Simulation summary

Compound & Space group & System & Functional & Remark & Result \\
\hline
CGaNbTi & P-6m2 & - & PET-OMat-S (machine-learned potential) & - & elastic constant C44 114.0 GPa; Poisson's ratio (Hill average) 0.230; longitudinal speed of sound in a polycrystal 6.622 km/s; transverse speed of sound in a polycrystal 3.922 km/s; elastic Debye temperature 533.4 K \\
ordered Hg$_{0.75}$Zn$_{0.25}$Se$_{0.5}$Te$_{0.5}$ & Pmm2 & - & DFT-PBEsol & - & volume 29.8 Å³/atom \\
LaPdIn3 & I4mm & - & DFT (LDA) & - & density of states within about 0.2 eV of the Fermi level 0.496 states/eV per atom \\
ScCuSe2 & R-3m & - & hybrid DFT (HSE06) & - & volume 25.3 Å³/atom \\
Hg$_3$I$_3$Sb & Pm & - & PET-OMAD-S (machine-learned potential) & - & energy of formation -0.30 eV/atom \\
AgCaH$_6$Rh & F-43m & -1.5% [001] uniaxial strain & DFT-PBEsol & - & static permittivity 10.8 \\
Cd$_2$PbSSe$_2$ & Cm & - & MS1 & doubtful & hole mass (harmonic mean over directions) 1.016 m_e \\
BiO$_{12}$Y$_6$ & R-3 & -4.5% (11-20) biaxial strain, out-of-plane dimension fixed & MACE-MPA-0 (machine-learned potential) & without LO-TO splitting & top optical phonon 684 cm-1 \\
strontium selenogallate & I422 & - & DFT-PBEsol & - & mean electron mass 0.31 m_e \\
AlNiRuZr & F-43m & - & WC & - & density of states within about 0.2 eV of the Fermi level 0.680 states/eV per atom; mean Fermi velocity 3.802 10⁵ m/s \\
Zr3CuPd2Al3 & P-62m & - & DFT-PBEsol & - & energy of formation -0.65 eV/atom \\
HfPt2S3Se3 & Cm & - & optB88-vdW & - & theoretical band gap 0.61 eV \\
Ba$_3$MgO$_4$ & P6$_3$/mmc & - & B1WC & - & theoretical band gap 1.73 eV \\
ordered CsVBr$_{2.5}$Cl$_{0.5}$ & Amm2 & - & vdW-DF2 & not the ground state & net moment 0.60 μB/atom \\
CsLiO & P4/nmm & - & PET-OMat-S (machine-learned potential) & without LO-TO splitting & top optical phonon 530 cm-1 \\
Cs3RbPb4I12 & Pm & - & DFT-PBEsol & - & energy of formation -1.20 eV/atom \\
Nb10SnPb & C2/m & -0.75% uniaxial strain along [100] & PET-OMAD-S (machine-learned potential) & - & volume 18.2 Å³/atom \\
SrNiAuZn & R3m & - & r²SCAN+rVV10 & - & volume 21.1 Å³/atom \\
AlSiSrZn$_2$ & Imm2 & lattice fixed to that of CaZn$_2$AlSi & hybrid DFT (HSE06) & - & theoretical band gap 0.00 eV \\
LiRhSe2 & P-3m1 & - & DFT-PBEsol & doubtful & mean electron mass 0.25 m_e \\
ordered IrAsTe$_{0.75}$Se$_{0.25}$ & R3 & - & DFT-PBEsol & - & energy of formation -0.46 eV/atom \\
Ge$_2$Ti$_2$VZr & P-4m2 & - & PBEsol+DMFT & - & largest lasting moment of a d shell in the paramagnet 0.490 μB; largest instantaneous moment of a d shell 1.966 μB; mass enhancement of the quasiparticles 1.309 \\
hafnia & Pca2$_1$ & -2% [010] uniaxial strain & PET-MAD-S 1.6 (machine-learned potential) & - & energy relative to the unstrained cell 4.720 meV/atom; uniaxial stress, positive in tension -6.686 GPa \\
VW$_3$ & P4/mmm & - & MACE-MPA-0 (machine-learned potential) & - & shear modulus (Hill average) 120.9 GPa; Young's modulus (Hill average) 324.3 GPa; elastic constant C11 488.3 GPa; elastic constant C12 279.9 GPa; elastic constant C13 239.9 GPa; elastic constant C33 564.4 GPa \\
Ga4AlPSb4 & R3m & - & DFT (r2SCAN) & - & volume 27.2 Å³/atom \\
dititanium carbide & R-3m & - & DFT (r2SCAN) & - & resistivity from phonons at 300 K (in the basal plane) 24.66 μΩ cm; resistivity from phonons at 300 K (along c) 50.33 μΩ cm; electron-phonon coupling constant λ 0.403; electrons' mean free path at 300 K 4.637 nm \\
HfV2C2 & R-3m & - & PET-OMAD-S (machine-learned potential) & without LO-TO splitting & top optical phonon 635 cm-1 \\
SiS & Cmc21 & +1% biaxial strain in the (010) plane & r²SCAN+D3(BJ) & - & theoretical band gap 0.16 eV \\
ordered Mo$_{0.75}$W$_{0.25}$O$_3$ & P1 & - & hybrid DFT (HSE06) & - & bulk modulus 47 GPa \\
Hg4TeSe3 & Pm & - & HSE06+D3(BJ) & - & theoretical band gap 0.70 eV \\
stannite CdCu$_2$SiTe$_4$ & I-42m & - & DFT (r2SCAN) & - & highest zone-centre vibration of the computed cell 350.2 cm⁻¹ \\
AgCoPtSc & Pmmm & - & hybrid DFT (HSE06) & - & theoretical band gap 0.00 eV \\